one Rh atom on free-standing monolayer 1T-ZrS2 with two S vacancies, one in each face and as close as they can be
functional: r2SCAN+rVV10
remark: this method missed its lab check; the empty opening is metastable
E_f at the lowest-energy site (μ_Rh = bulk Rh): -0.38 eV